Simulation summary

Task: estimate the r2SCAN+U result for Ho2CuB8O16 [Pbam].
Answer: net moment without 4f moments 1 μB per formula unit and magnetisation without 4f moments 0.044 T

Q: What does r2SCAN+U give for Sr$_{3}$NdTi$_{4}$O$_{12}$ [Pm]?
A: The net moment without 4f moments is 1 μB per formula unit, the magnetisation without 4f moments is 0.049 T and the spin polarisation at Fermi level percent without 4f moments is 91.

Task: estimate the r2SCAN+U result for Dy$_{2}$CuGe$_{4}$O$_{12}$ [P$\bar{1}$].
Answer: net moment without 4f moments 1 μB per formula unit and magnetisation without 4f moments 0.047 T

Task: estimate the r2SCAN+U result for A-site-ordered perovskite NdCu3Ru4O12 (remark: 4f levels left out).
Answer: net moment without 4f moments 8 μB per formula unit, magnetisation without 4f moments 0.45 T and spin polarisation at Fermi level percent without 4f moments -100